Computed values

formula & space group & method & result \\
\hline
Cs2InAlSe4 & C2 & HSE06 hybrid DFT & computed band gap 3.30 eV \\
MgHfCuAu & F-43m & r2SCAN meta-GGA & interband contribution to ε_2 at 3 eV 8.8; interband contribution to ε_2 at 5 eV 9.2 \\
Zr5Ga3 & P6_3/mcm & r2SCAN meta-GGA & d ln M/d ln V 2.18; inverse volume compressibility 112 GPa \\
HfZrFe2 & Fm-3m & r2SCAN meta-GGA & mean Bader effective charge Q_B of Hf 1.21 e; mean Bader effective charge Q_B of Zr 1.28 e; mean Bader effective charge Q_B of Fe -1.25 e \\
La2PdPt3Al2 & P3m1 & r2SCAN meta-GGA & interband contribution to ε_2 at 0.5 eV 77; interband contribution to ε_2 at 0.75 eV 48; interband contribution to ε_2 at 1 eV 32; interband contribution to ε_2 at 1.25 eV 25; interband contribution to ε_2 at 1.5 eV 14; interband contribution to ε_2 at 2 eV 9.8 \\
Mn5Ga2B2 & Cmce & r2SCAN meta-GGA & modulus of the boron nuclear quadrupole coupling e²Qq/h 0.114 MHz; highest B NQR frequency 0.060 MHz \\
BaPdAuSb2 & P21/m & r2SCAN+rVV10 & Re(ε) at 633 nm -0.16; absorptive part ε_2 of the complex permittivity for 633 nm light 11 \\
SrAcPt2 & Amm2 & r2SCAN meta-GGA & average interband ε₂ between 800 and 2500 nm 13 \\
CsLiThSe3 & Cmcm & r2SCAN+rVV10 & energy spacing of the two uppermost valence bands 0.00 eV \\
PuPd6Au & P4/mmm & r2SCAN meta-GGA & number of electrons in occupied 6d states per Pu atom 2.7; mean energy of the filled plutonium 6d states measured from the Fermi level -3.22 eV; number of electrons in occupied 5f states per Pu atom 5.1; mean energy of the filled plutonium 5f states measured from the Fermi level -1.67 eV; number of electrons in occupied 4d states per Pd atom 9.3; mean energy of the filled palladium 4d states measured from the Fermi level -2.57 eV \\
Mo3S4 & R-3 & r2SCAN meta-GGA & bulk elastic modulus 71 GPa \\
YCu2S3 & C2/m & r2SCAN meta-GGA & minimum copper–sulfur bond distance d_min 2.26 Å; minimum yttrium–sulfur bond distance d_min 2.65 Å \\
BaSrNp2O6 & Cmmm & r2SCAN+U & number of electrons in occupied 5p states per Ba atom 5.9; normalized first moment of the occupied Ba 5p projected density of states about the VBM -12.52 eV; number of electrons in occupied 6d states per Np atom 1.5; normalized first moment of the occupied Np 6d projected density of states about the VBM -4.03 eV; number of electrons in occupied 5f states per Np atom 3.8; normalized first moment of the occupied Np 5f projected density of states about the VBM -0.90 eV \\
Ti5VMn4 & P4/mmm & r2SCAN + SOC & V orbital moment for magnetization along the c axis -0.019 μB; vanadium orbital moment m_orb for S ∥ a -0.020 μB \\
SrLaAsSe & R3m & r2SCAN+rVV10 & minimum lanthanum–arsenic bond distance d_min 3.00 Å; minimum lanthanum–selenium bond distance d_min 3.14 Å; minimum strontium–arsenic bond distance d_min 3.15 Å \\
La2Cu4ZnGa3 & P-4m2 & r2SCAN meta-GGA & Re(ε) at 633 nm -6.3; absorptive part ε_2 of the complex permittivity for 633 nm light 12 \\
Ca2NiRuGe2 & P-4m2 & r2SCAN meta-GGA & intraband plasma frequency 3.38 eV; rms band velocity at the Fermi level 3.98 ×10⁵ m/s; ρλ 17.8 ×10⁻¹⁶ Ω m²; smallest principal plasma frequency 3.25 eV; maximum plasma energy ħω_p 3.44 eV; ρ × λ (best axis) 16.8 ×10⁻¹⁶ Ω m² \\
Sr3RhSb3 & C2/m & r2SCAN+rVV10 & ⟨V_Bader⟩(Sr) 20.8 Å^3; ⟨V_Bader⟩(Rh) 25.7 Å^3; ⟨V_Bader⟩(Sb) 41.2 Å^3 \\
BaSrZnAs2 & Cmc2_1 & r2SCAN+rVV10 & energy spacing of the two uppermost valence bands 0.08 eV \\
HfNb2Ge & Cmcm & r2SCAN meta-GGA & Re(ε) at 633 nm -3.1; absorptive part ε_2 of the complex permittivity for 633 nm light 23 \\
Ir5Zn & P4/mmm & r2SCAN meta-GGA & DOS at E_F with SOC 0.92 per eV per atom; cohesive energy per atom with spin-orbit coupling (SOC) 5.62 eV/atom \\
InAlTe3 & P2_1/c & r2SCAN+rVV10 & energy spacing of the two uppermost valence bands 0.00 eV \\
YSc5Se6 & C2/m & r2SCAN meta-GGA & main component V_zz of the EFG tensor at Y -0.49 ×10²¹ V/m²; asymmetry parameter η of the Y EFG tensor 0.28 \\
CaCu2S2 & Pnma & r2SCAN + SOC & valence-band spin splitting Δ_v 0.00 meV; valence-band linear Rashba/Dresselhaus spin-splitting coefficient 0.00 eV Å; spin splitting of the conduction band 0.00 meV; conduction-band spin-splitting constant α 0.00 eV Å \\